Simulation summary

compound & symmetry & system & method & remark & result \\
\hline
wurtzite aluminium nitride & - & -2.4% biaxial strain in the (11-20) plane, other dimensions held & r²SCAN & - & average nearest-neighbor distance ⟨dNN⟩ 1.854 Å; distance from aluminum to the closest atom in its first coordination shell 1.854 Å; maximum distance from Al to its first-shell neighbors 1.867 Å \\
BaPtAs2O8 & C2/m & - & r²SCAN & doubtful: two programs disagree under PBEsol & average nearest-neighbor distance ⟨dNN⟩ 1.805 Å \\
WPd3 & I4/mmm, tetragonal & +2% uniaxial strain along [110], other dimensions held & r²SCAN & - & average nearest-neighbor distance ⟨dNN⟩ 2.721 Å; distance from palladium to the closest atom in its first coordination shell 2.721 Å; maximum distance from Pd to its first-shell neighbors 2.785 Å \\
WTi5C6 & P-6m2, hexagonal & on the lattice of WMo5C6 & GGA-PBEsol & - & average nearest-neighbor distance ⟨dNN⟩ 2.162 Å; mean distance d_avg of the 6 nearest atoms from the Ti site 2.186 Å \\